| Compound | System | Theory | Remark | log10 k at 100 °C (high-pressure limit, k in cm³ molecule⁻¹ s⁻¹) | log10 k at 200 °C (high-pressure limit, k in cm³ molecule⁻¹ s⁻¹) | log10 k at 300 °C (high-pressure limit, k in cm³ molecule⁻¹ s⁻¹) | log10 k at 400 °C (high-pressure limit, k in cm³ molecule⁻¹ s⁻¹) |
|---|---|---|---|---|---|---|---|
| gas-phase addition pathway from VOCl3 + BCl3 to V(BCl2O)Cl4 | - | transition-state theory with Eckart tunneling on r²SCAN-D4//ωB97X-D3(BJ) | not checked against measurements; may be far slower at low pressure | -20.7 | -19.6 | -18.8 | -18.3 |
| gas-phase ligand-exchange reaction W(CH3)6 + SiH2Cl2 → W(CH3)5Cl + SiH2ClCH3 | - | transition-state theory with Eckart tunneling on ωB97M-V//ωB97X-D3(BJ) | not checked against measurements | -35.4 | -31.4 | -28.7 | -26.8 |
| gas-phase abstraction Rh(EtCp)(CO)2 + Br → Rh(cyclo[C(CHCH3)CHCHCHCH])(CO)2 + HBr | - | transition-state theory with Eckart tunneling on PW6B95-D3(BJ)//ωB97X-D3(BJ) | not checked against measurements; the pair may be trapped as a complex | -9.8 | -10.1 | -10.4 | -10.5 |
| homogeneous gas-phase protolytic reaction between SiCl2F2 and HF producing SiClF3 and HCl | - | transition-state theory with Eckart tunneling on r²SCAN-D4//ωB97X-D3(BJ) | the same calculation in ωB97M-V missed its lab check on rates | -25.3 | -22.7 | -21.0 | -19.8 |
| the gas-phase abstraction Sc(Me-amd)3 + CH3 → Sc(CH3NC(CH3)NCH2)(Me-amd)2 + CH4 | Me-amd: N,N'-dimethylacetamidinate | transition-state theory with Eckart tunneling on PBE0-D3(BJ)//ωB97X-D3(BJ) | not checked against measurements | -14.5 | -14.3 | -14.0 | -13.9 |
| gas-phase insertion SiH(N(CH3)2)3 + SiCl2 → CH3N(CH3)Si(N(CH3)2)(SiHCl2)N(CH3)CH3 | - | transition-state theory with Eckart tunneling on r²SCAN-D4//ωB97X-D3(BJ) | the same calculation in ωB97M-V missed its lab check on rates; may be far slower at low pressure | -16.6 | -16.3 | -16.1 | -16.0 |
| Pt(CH3)2(cod)(g) + TiCl4(g) → Pt(CH3)(cod)Cl(g) + Ti(CH3)Cl3(g) | cod: 1,5-cyclooctadiene | transition-state theory with Eckart tunneling on ωB97M-V//ωB97X-D3(BJ) | not checked against measurements | -25.1 | -23.3 | -22.0 | -21.1 |
| gas-phase ligand exchange Cu(acac)2 + Si2H6 → CuH(acac) + CH3C(O)CHC(CH3)OSiH2SiH3 | acac: acetylacetonate | transition-state theory with Eckart tunneling on PW6B95-D3(BJ)//ωB97X-D3(BJ) | not checked against measurements; a lower saddle may exist | -25.4 | -23.2 | -21.8 | -20.7 |